formula  symmetry  system  method  remark  result
Rh2BaB2(101) slab  I4/mmm  7.3 Å thick  r²SCAN  doubtful  density of states within about 0.2 eV of the Fermi energy 0.344 states/eV per atom
ZnCoIrZr(110) slab  F-43m  10.8 Å thick  GGA-PBEsol  -  density of states within about 0.2 eV of the Fermi energy 0.650 states/eV per atom
Ni2Hf2Mg  P4/mbm  -  GGA-PBEsol  -  density of states within about 0.2 eV of the Fermi energy 0.697 states/eV per atom; G_VRH 54.05 GPa; VRH Young's modulus 142.2 GPa; second-order elastic constant C11 177.4 GPa; second-order elastic constant C12 107.3 GPa; second-order elastic constant C13 96.77 GPa
GaCu2RuSc4  R-3m  -  HSE  -  density of states within about 0.2 eV of the Fermi energy 0.450 states/eV per atom
Mg3TiNi4  P4/mmm  (110) surface, 10.5 Å film  AM05  -  density of states within about 0.2 eV of the Fermi energy 0.682 states/eV per atom
RuTa2Si2(001) slab  C2/m  7.9 Å thick  LDA  -  density of states within about 0.2 eV of the Fermi energy 0.859 states/eV per atom
SnLaMg  I4/mmm  -  r²SCAN  -  density of states within about 0.2 eV of the Fermi energy 0.468 states/eV per atom
Mo11V(001) slab  Immm  6.6 Å thick  r²SCAN  -  density of states within about 0.2 eV of the Fermi energy 0.889 states/eV per atom